6H-perovskite MgBa3Sb2O9; diffusion Monte Carlo on cohesion (with LDA's fixed nodes); cohesive energy by diffusion Monte Carlo: 5.09 eV per atom
wurtzite-derived Mg2SbN3; diffusion Monte Carlo on cohesion (with LDA's fixed nodes); cohesive energy by diffusion Monte Carlo: 3.97 eV per atom
SrKBr3 [R-3, no. 148]; diffusion Monte Carlo on cohesion (with LDA's fixed nodes); cohesive energy by diffusion Monte Carlo: 3.65 eV per atom
MgO [Fm-3m, no. 225]; diffusion Monte Carlo on cohesion (with LDA's fixed nodes); cohesive energy by diffusion Monte Carlo: 5.10 eV per atom; vs experiment: cohesive energy 1000 kJ/mol, or 5.182 eV per atom
NaH5P2O6 [Cc, no. 9]; diffusion Monte Carlo on cohesion (with LDA's fixed nodes); cohesive energy by diffusion Monte Carlo: 4.16 eV per atom
Al4SiC4 [Pnma, no. 62]; diffusion Monte Carlo on cohesion (with LDA's fixed nodes); cohesive energy by diffusion Monte Carlo: 5.67 eV per atom
Ba2MgB6O12 [R-3]; diffusion Monte Carlo on cohesion (with LDA's fixed nodes); cohesive energy by diffusion Monte Carlo: 6.45 eV per atom
B1 KI; diffusion Monte Carlo on cohesion (with LDA's fixed nodes); cohesive energy by diffusion Monte Carlo: 2.88 eV per atom; vs experiment: cohesive energy 2.7 eV per atom
paratellurite (TeO2); diffusion Monte Carlo on cohesion (with LDA's fixed nodes); cohesive energy by diffusion Monte Carlo: 3.51 eV per atom; vs experiment: cohesive energy 3.57 eV per atom (heats of formation)
SrICl [Pnma]; diffusion Monte Carlo on cohesion (with LDA's fixed nodes); cohesive energy by diffusion Monte Carlo: 3.86 eV per atom
MgB2C2 [Pnnm, no. 58]; diffusion Monte Carlo on cohesion (with LDA's fixed nodes); cohesive energy by diffusion Monte Carlo: 5.96 eV per atom
brownmillerite Al2Ca2O5; diffusion Monte Carlo on cohesion (with LDA's fixed nodes); cohesive energy by diffusion Monte Carlo: 6.08 eV per atom